Computed values

When a (100) slab of CdZn2S2Se (space group Imm2) (4.0-Å-thick slab) is calculated with HSE06@PBE, the calculated bandgap energy is 3.29 eV.
When a two-dimensional crystal of HfSTe (space group P3m1) (3L) is calculated with PBE+D3(BJ), the average nearest-neighbour interatomic distance is 2.648 Å, the height difference Δz between the highest and lowest atoms is 15.73 Å and the mean interlayer d-spacing is 6.253 Å.
We ran LDA on the copper tin oxide CuSnO2 (space group P4mm) (remark: doubtful) and found that its electronic DOS in a window of about ±0.4 eV centered on the Fermi energy is 0.448 states/eV per atom.
We ran optB88-vdW on Ge2Sb4Se3Te5 (space group Cm) and found that its cell volume per atom is 31.2 Å³ per atom.
When Tl3AlGa2Se5Te (space group Cm) is calculated with PBE+D4, the cell volume per atom is 28.4 Å³ per atom.
When Sb on the Si site (site 2 of 2) in GeSi5N8 (space group I-4) (1-in-10 replacement) is calculated with r2SCAN+D3(BJ), the M_tot per cell is 1 μ_B and the largest atomic spin magnetic moment is 0.156 μ_B.
We ran r2SCAN+D3(BJ)-ATM on a (11-20) slab of Ga5PAs4 (space group R3m) (4.0-Å-thick slab) and found that its electron affinity χ is 3.65 eV.
When PdPtSe2S2 (space group P-1) is calculated with MACE-MPA-0 (machine-learned potential) (remark: doubtful: it relaxed to a cell whose proportions differ from the given one's by over 8%), the polycrystalline transverse sound velocity is 1.648 km s⁻¹ and the elastic Debye temperature θD is 186.9 K.